diamond (carbon), H in an interstitial position complexed with S on a lattice site, most stable geometry for each charge state by DD-r²SCAN => (+1/0) thermodynamic transition level above the valence band edge 4.13 eV, pressure coefficient of the (+1/0) transition level relative to the valence band maximum 3 meV/GPa, shift per unit pressure of the (+1/0) trap depth measured from the conduction band edge, EC − ET 2 meV/GPa
Si-site Sb at the symmetric tilt grain boundary with (103) boundary plane and [010] tilt axis in C11b MoSi2, A = 0.99 nm² per solute by r2SCAN meta-GGA (remark: not checked against measurements) => solute-induced change in the work of separation per solute atom in the Rice-Wang model, solute staying where cleavage leaves it (negative = embrittling) -2.26 eV, areal change in separation energy caused by the solute, with no solute rearrangement to other sites on the fracture surface -0.37 J/m2, free-surface segregation energy ΔE_seg^FS in MoSi2, relative to the solute on a substitutional bulk site, with the solute where cleavage leaves it (negative = segregation favored) -2.31 eV
α-Al2O3 (R-3c), Co on Al's site, net spin 2 μB at charge 0 and 3 μB at charge -1, in a metastable form at charge 0 by DD-r²SCAN (remark: a lower electronic state was found; such values missed their lab check) => vertical emission energy for recombination of a conduction band electron with the defect in charge state 0 5.54 eV, vertical optical ionization energy, electron to the conduction band, initial charge state -1 8.38 eV, photon energy of vertical emission on hole capture at charge -1, if radiative 1.77 eV, vertical optical ionization energy, hole to the valence band, initial charge state 0 4.60 eV
am-Ga2O3, Ga atom (neighbours O at 1.95, 2.01, 2.01, 2.02 and 2.34 Å; H at 1.54 Å; nearest metal Ga at 2.94 Å; 1.54 Å from the defect) at an O vacancy holding one H (charge -1; as H on metal; the missing O was bonded to 3 Ga; nearest metals Ga at 1.7 Å, Ga at 1.7 Å, Ga at 2.0 Å, Ga at 3.3 Å and Ga at 3.3 Å) by r2SCAN meta-GGA (remark: not checked against measurements; a learned potential made the glass; metals trap two of the electrons; without the cell's charged background, about 0.2 eV higher per unit of positive charge; with the core hole its sign may differ) => Ga 1s binding energy shift in the initial-state approximation, relative to the Ga mean in the pristine film -0.40 eV, Ga 1s binding energy shift in the initial-state approximation, relative to the same atom without the defect -0.68 eV
Zr at the coincidence interface of Cu(111) with C-terminated 3C-SiC(-1-1-1), substituting on the most compressed Cu site, one solute atom per 0.72 nm², matched at 13:9 surface cells, rotated by 13.9°, SiC strained by -1.4% and -1.4% by r2SCAN meta-GGA (remark: not checked against measurements; an idealized interface, with no sites tried inside the SiC) => segregation energy ΔE_seg from a bulk Cu substitutional site (negative if bound) -0.43 eV
polar orthorhombic hafnium(IV) oxide (Pca21), Mg-for-Hf substitution complexed with a Mg-for-Hf substitution, charge -1, spin 1/2, about C1 symmetry, nucleus: Mg with 6 O at 2.05 to 2.30 Å, part of the defect, 3.19 Å from the atom with the most spin by r²SCAN on HSE06 geometries (remark: this charge is never the stable one; the electron may be partly the host's own; the isotropic part lacks core polarization) => A_iso(²⁵Mg) -0.64 MHz, ²⁵Mg axial hyperfine parameter b (A∥ = a + 2b) -0.50 MHz
a-In–Ga–Zn–O with cation ratio In:Ga:Zn = 1:1:2, O atom (bonded to 1 Ga and 2 Zn; 2.90 Å from the defect) at an O vacancy holding two H (charge +2; as one H on metal and a hydroxyl; the missing O was bonded to 1 Ga and 2 Zn; nearest metals Ga at 1.9 Å, Zn at 2.0 Å, Zn at 2.5 Å, Ga at 3.3 Å and Zn at 3.4 Å) by LAK on r²SCAN geometries (remark: such values missed their lab check; a learned potential made the glass) => ¹⁷O quadrupolar coupling constant C_Q 3.80 MHz
BH2 adsorbed on Ru(10-15) precovered with 1.8 acac per nm², 1.69 nm² cell, acac: acetylacetonate by r²SCAN+rVV10//rev-vdW-DF2 (remark: the same calculation in rev-vdW-DF2 missed its lab check on clean surfaces) => E_f (vs. BH3(g), H2(g)) -3.34 eV
the reaction SiH2Cl2* → SiHCl2* + H* on Ru/Si-terminated CsCl-type RuSi(110) precovered with 7.2 Cl per nm², 0.97 nm² cell by optB88-vdW//rev-vdW-DF2 (remark: not checked against measurements; the layer rearranges into a higher form than its reference, and a lower one may exist; an adsorbed state may be short-lived) => reaction energy at infinite separation of the adsorbed species -0.01 eV
beta-carborundum, Mg-for-Si substitution, 3C polytype, charge -1, spin 1/2, about C3v symmetry, nucleus: Mg with 4 C at 2.06 to 2.20 Å, part of the defect, 2.2 Å from the atom with the most spin by r²SCAN on HSE06 geometries => magnesium-25 quadrupole coupling constant eQV_zz/h 18.0 MHz, spin density integrated over the atom's Voronoi cell 0.049 electrons
amorphous In-Zn-O with In:Zn = 1:1, In atom (bonded to 6 O; to 5 O without the defect; 2.49 Å from the defect) at interstitial H (charge -1; as a hydroxyl; nearest metals Zn at 2.3 Å, In at 2.5 Å, Zn at 2.5 Å, Zn at 2.7 Å and In at 3.0 Å) by HSE06 on r²SCAN geometries (remark: such values missed their lab check, which had only other elements; a learned potential made the glass; it may ionize in a larger cell; metals trap two of the electrons, and in HSE06 such forms are almost never as stable as charge +1; includes a lasting rearrangement of the glass) => ¹¹⁵In NMR quadrupolar coupling parameter C_Q 86 MHz
titanium grain-boundary diffusion along the CSL Σ5 (210)[001] symmetric tilt boundary in face-centred cubic aluminum by RPBE (remark: the same calculation in r2SCAN missed its lab check; may depend on the cell's width) => sum of migration energy along [001] and any defect formation energy 1.23 eV, sum of migration energy along [1-20] and any defect formation energy 1.37 eV, activation energy difference relative to bulk diffusion, along the easiest direction -0.83 eV, Qgb − Qv + E_seg (minimum over directions, E_seg < 0 for segregation) -0.94 eV
interstitial O near the SiO2/Si(110) interface, in a-SiO2 5.7 Å from interface 2, nearest neighbours 1 H + 1 O when q = 0, 1 H + 1 Si when q = -2 by TASK (remark: one site in one model; the defect moves or rebonds away from this site; not converged with the cell's size; the same calculation in HSE06 missed its lab check) => (0/-2) charge transition level above the Si VBM 0.08 eV
α-gallium mononitride, vacant Ga site complexed with a B-for-Ga substitution, charge 0, C1 symmetry, local vibrational mode: the 6th highest of 6, mostly of atoms other than the defect's B, in a phonon gap by r2SCAN meta-GGA (remark: the ground state's spin is unsure) => modal KE fraction (N neighbour, 1.59 Å from defect B) 0.53, KE(defect B)/KE(mode) 0.09, kinetic energy fraction of the mode localized on a Ga atom near the defect 0.07, modal KE fraction (N neighbour, 1.65 Å from defect B) 0.06
amorphous Ga-Zn-O with Ga:Zn = 2:1, 11 non-hydroxyl O atoms (those within 4 Å of the defect) at interstitial H (charge -1; as a hydroxyl; nearest metals Ga at 2.4 Å, Ga at 2.5 Å, Ga at 2.6 Å, Ga at 2.8 Å and Zn at 3.0 Å) by r2SCAN meta-GGA (remark: not checked against measurements; a learned potential made the glass; metals trap two of the electrons; includes a lasting rearrangement of the glass; without the cell's charged background, about 0.2 eV higher per unit of positive charge) => mean O 1s binding energy shift in the initial-state approximation, relative to the same atoms without the defect -0.15 eV
sinoite (disilicon dinitride oxide), N-on-O antisite defect complexed with a N-on-O antisite defect, charge +1, spin 1/2, about Cs symmetry, nucleus: N with 3 Si at 1.70 to 1.73 Å, 2.75 Å from the atom with the most spin, mean of 2 alike by r²SCAN on HSE06 geometries => ¹⁴N quadrupole coupling constant e²qQ/h -2.20 MHz, spin density integrated over the atom's Voronoi cell 0.018 electrons
dimer-reconstructed Si(100)-(2×1) surface with each dimer atom capped by one I, etch step (*Si)2(*SiI)SiI + Br(g) → (*Si)2SiIBr + *SiI• (Br• breaking the Si-Si dimer bond), simulation cell with a 1.18 nm² cross-section parallel to the surface by HSE06-D3(BJ)//r²SCAN+rVV10 (remark: not checked against measurements; includes the strain of a crowded layer; other bonds change too; without the halogen atom's spin-orbit coupling) => best-site reaction energy, ΔEr, with the separated reactants as the zero of energy 0.00 eV
wurtzite aluminium nitride, Zr-for-Al substitution complexed with a Zr-for-Al substitution, charge +1, spin 1/2, about Cs symmetry, nucleus: Al with 4 N at 1.88 to 1.89 Å, 5.33 Å from the atom with the most spin by PBEsol on HSE06 geometries (remark: the isotropic part lacks core polarization) => ²⁷Al isotropic hyperfine coupling constant 13.3 MHz, ²⁷Al anisotropic hyperfine constant b (A∥ = a + 2b) 0.56 MHz
wurtzite Al0.67Sc0.33N with Zn on 2.08% of the cation sites and Hf on 2.08% of the cation sites, stress-free, one quasi-random Al30Sc16HfZnN48 cell, lowest unconstrained path found for polarization reversal in 48 formula units by r2SCAN meta-GGA (remark: not checked against measurements; its saddle is one of uniform reversal) => ferroelectric switching barrier 77.5 meV per formula unit
single F-for-O substitution in amorphous-phase InGaZnO4, in place of an O atom that had two Ga neighbors at 1.84 and 1.88 Å and one Zn neighbor at 2.03 Å by DD-PBE0 (remark: a learned potential made the glass; not checked against measurements; one site in one model; includes a lasting rearrangement of the glass) => Fermi level, counted upwards from the conduction band minimum, at which the ion takes two electrons and parts into a neutral O vacancy and a distant ion (charge +1) 0.01 eV
GaSb (F-43m) with C on 6.25% of the Ga sites (1.1×10²¹ cm⁻³), periodic array of neutral dopants, at the undoped r2SCAN+rVV10 lattice, no spin-orbit coupling by LAK on r²SCAN geometries (remark: not checked against measurements; its carriers are neither clearly free nor bound) => computed mean height above the valence band edge of the majority-spin impurity band in the forbidden gap 0.57 eV, computed lower edge of the majority-spin in-gap impurity band relative to the VBM 0.00 eV, computed in-gap IB maximum, E_max − Ev (majority spin) 0.74 eV, majority-spin in-gap impurity band (IB) filling factor 61 %, C contribution to the majority-spin impurity band in the band gap 13 %, combined contribution of the sites adjacent to the C dopant to the spin-majority defect band in the gap 41 %
hydrogen-passivated Ge(100)-2×1 surface with a single H on every dimer atom, C atom (in C2H6In; bonded to 3 H and In; one of 2 alike) of the adsorbed product of the step Ge-H* + InMe3 → Ge-InMe2* + CH4, adsorption density 0.78 nm⁻² by HSE06 ΔSCF on r²SCAN+rVV10 geometries (remark: its lab check passed, but had no case like this; the product may have lower forms) => C 1s binding energy (referenced to the vacuum level of the adsorbate-free surface, calibrated to one measured line) 288.28 eV
Ti segregated to the coincidence interface between Ru(0001) and N-terminated TaN(0001) in the WC structure, interfacial solute density of one atom per 1.01 nm², 16:13 surface cells in coincidence at 13.9°, TaN side strained by 2.2% and 2.2% by DFT (PBEsol) (remark: not checked against measurements; an idealized interface, with no sites tried inside the TaN) => energy change on moving the solute from a substitutional site in bulk Ru to the most stable segregation site -2.29 eV
surface-bound CH3C(CH2)OH on aluminum-terminated NiAl(100) by rev-vdW-DF2 (remark: this method missed its lab check on binding energies) => ΔG_ads (harmonic approximation, 200 °C, 10 Pa) -0.94 eV, ΔG_ads (harmonic approximation, 300 °C, 10 Pa) -0.66 eV, ΔG_ads (harmonic approximation, 400 °C, 10 Pa) -0.38 eV